Formula; Space group; Functional; Result; observed
tetragonal Zn₃MnS₄; I-42m; r2SCAN; "D_calc 3.91 g/cm³; energy above the convex hull of competing phases 15 meV/atom; E_coh per atom 3.43 eV atom⁻¹"; -
rhombohedral CuNbO₃; R3c; r2SCAN; "D_calc 6.12 g/cm³; energy above the convex hull of competing phases 77 meV/atom; E_coh per atom 5.87 eV atom⁻¹"; -
orthorhombic SrSnSe₂; Pmm2; r²SCAN+rVV10; "D_calc 5.20 g/cm³; energy above the convex hull of competing phases 23 meV/atom; E_coh per atom 4.11 eV atom⁻¹"; -
tetragonal Sr₂Cu₂NiO₂S₂; I4/mmm; r2SCAN; "D_calc 5.46 g/cm³; E_coh per atom 4.61 eV atom⁻¹"; -
tetragonal BaBeH₄; P4₂/nmc; r2SCAN; "D_calc 3.24 g/cm³; E_coh per atom 3.05 eV atom⁻¹"; -
tetragonal RbAgF₃; I4/mcm; r2SCAN; "D_calc 5.03 g/cm³; energy above the convex hull of competing phases -32 meV/atom; E_coh per atom 3.32 eV atom⁻¹; D(EF) 0.22 per eV per atom"; -
Y4Rh4Si7; Cm; r2SCAN; "D_calc 5.92 g/cm³; E_coh per atom 5.75 eV atom⁻¹; D(EF) 0.362 per eV per atom"; -
IrTeCl; P-3m1; r²SCAN+D4; D_calc 8.25 g/cm³; -
ferroelectric sodium nitrite; -; r2SCAN; "D_calc 2.21 g/cm³; energy above the convex hull of competing phases 29 meV/atom; E_coh per atom 3.82 eV atom⁻¹"; density = 2.168 g/cm³ (given as specific gravity)
K2NaOsO6; Imm2; r2SCAN; "D_calc 4.45 g/cm³; energy above the convex hull of competing phases 45 meV/atom; E_coh per atom 4.21 eV atom⁻¹"; -
CsCu2GaSe3; Ama2; r²SCAN+rVV10; "D_calc 5.65 g/cm³; energy above the convex hull of competing phases 80 meV/atom; E_coh per atom 3.55 eV atom⁻¹"; -
cubic K₂LiRh; Fm-3m; r2SCAN; "D_calc 2.73 g/cm³; E_coh per atom 1.50 eV atom⁻¹; D(EF) 0.509 per eV per atom"; -
tetragonal Cu₄WSe₅; I-4; r²SCAN+rVV10; "D_calc 6.38 g/cm³; energy above the convex hull of competing phases 83 meV/atom; E_coh per atom 4.07 eV atom⁻¹"; -
orthorhombic Th₂Re₅Si₅; Amm2; r2SCAN; "D_calc 12.22 g/cm³; energy above the convex hull of competing phases 109 meV/atom; E_coh per atom 6.48 eV atom⁻¹; D(EF) 0.44 per eV per atom"; -
hexagonal TmMgIn; P-62m; PBE; "D_calc 6.84 g/cm³; energy above the convex hull of competing phases -74 meV/atom; D(EF) 0.16 per eV per atom"; -
Mg2Hf5W5Rh6; P-3m1; PBE; "D_calc 13.67 g/cm³; energy above the convex hull of competing phases 78 meV/atom; E_coh per atom 6.71 eV atom⁻¹; D(EF) 0.56 per eV per atom"; -
rhombohedral Mn₂CrRuO₆; R3; r²SCAN+U; "D_calc 5.68 g/cm³; energy above the convex hull of competing phases 90 meV/atom"; -
cubic Sr₄Fe₃SnO₁₂; Im-3; PBE; "D_calc 5.60 g/cm³; E_coh per atom 5.09 eV atom⁻¹; D(EF) 0.09 per eV per atom"; -
Ir3In2S2; R-3m; r2SCAN; "D_calc 11.44 g/cm³; energy above the convex hull of competing phases 1 meV/atom; E_coh per atom 4.99 eV atom⁻¹; D(EF) 0.55 per eV per atom"; -
ScIrSi; Pnma; r2SCAN; "D_calc 9.23 g/cm³; energy above the convex hull of competing phases -116 meV/atom; E_coh per atom 6.51 eV atom⁻¹; D(EF) 0.26 per eV per atom"; -
NbCrGe; P-62m; r2SCAN; "D_calc 7.75 g/cm³; E_coh per atom 4.90 eV atom⁻¹; D(EF) 0.76 per eV per atom"; -
L10 FeNi; P4/mmm; r2SCAN; "D_calc 8.52 g/cm³; energy above the convex hull of competing phases -8 meV/atom; E_coh per atom 4.76 eV atom⁻¹; D(EF) 0.61 per eV per atom"; FeNi (tetrataenite, P4/mmm): density = 8.275 g/cm³ (calculated from cell)
BaDyFe4O7; C2; r²SCAN+U; "D_calc 5.90 g/cm³; energy above the convex hull of competing phases 48 meV/atom"; -
NaAuS; Fddd; PBE; "D_calc 5.92 g/cm³; energy above the convex hull of competing phases 5 meV/atom; E_coh per atom 3.08 eV atom⁻¹"; -
orthorhombic Lu₂ReB₆; Pmma; r2SCAN; "D_calc 10.78 g/cm³; energy above the convex hull of competing phases 42 meV/atom; E_coh per atom 6.63 eV atom⁻¹; D(EF) 0.21 per eV per atom"; -
monoclinic LiCr₂F₆; Pc; r²SCAN+U; "D_calc 3.67 g/cm³; energy above the convex hull of competing phases 6 meV/atom"; -
tetragonal VCrNi₄Be₂; P4/mmm; r2SCAN; "D_calc 7.30 g/cm³; energy above the convex hull of competing phases 37 meV/atom; E_coh per atom 4.57 eV atom⁻¹; D(EF) 0.50 per eV per atom"; -
MgAgAs-type ErNiSb; -; r²SCAN+rVV10; "D_calc 9.48 g/cm³; energy above the convex hull of competing phases -118 meV/atom"; -
tetragonal KFe₂As₂; I4/mmm; r2SCAN; "D_calc 4.62 g/cm³; energy above the convex hull of competing phases -80 meV/atom; E_coh per atom 3.58 eV atom⁻¹"; -
orthorhombic NbNiIr; Ama2; r2SCAN; "D_calc 13.29 g/cm³; E_coh per atom 6.44 eV atom⁻¹; D(EF) 0.683 per eV per atom"; -
orthorhombic YNi₄CuSi₃; Cmcm; r2SCAN; "D_calc 6.48 g/cm³; energy above the convex hull of competing phases 348 meV/atom; E_coh per atom 4.83 eV atom⁻¹; D(EF) 0.38 per eV per atom"; -
tetragonal Pt₂MnAl; I4/mmm; r2SCAN; "D_calc 13.51 g/cm³; energy above the convex hull of competing phases 27 meV/atom; E_coh per atom 5.45 eV atom⁻¹; D(EF) 0.26 per eV per atom"; -